First-principles data

When the metal atom (of those within 4 Å) whose 1s level changes most at an O vacancy (charge +2) in Ga-Zn-O in the amorphous phase (Ga:Zn at. ratio 2:1) is calculated with HSE06 on r2SCAN geometries (remark: such values missed their lab check; a learned potential made the glass; some sites include a lasting rearrangement of the glass), the mean absolute ⁶⁷Zn NQCC (C_Q) across 12 sites where that atom is Zn is 41.4 MHz, the unsigned ⁶⁷Zn QCC (C_Q), min. over 12 Zn sites is 21.4 MHz, the ⁶⁷Zn NMR quadrupolar coupling magnitude abs(C_Q), highest of 12 Zn sites is 58.0 MHz, the 1σ dispersion in the magnitude of C_Q (e²qQ/h) for ⁶⁷Zn over 12 zinc sites is 13.5 MHz, the mean ⁶⁷Zn abs(C_Q), 7 sites bonded to 3 O is 51.7 MHz and the mean ⁶⁷Zn abs(C_Q), 4 sites bonded to 4 O is 27.6 MHz.

We ran HSE06 on r2SCAN geometries on aluminum-doped α-Ga2O3 (R-3c), 3.12% Ga-site substitution, 1.3×10²¹ cm⁻³ (periodic dopants in charge state q = 0, undoped lattice parameters from r2SCAN, w/o SOC) (remark: this method missed its lab check) and found that its calculated change in the gap between the host-like VBM and CBM on doping is 0.027 eV.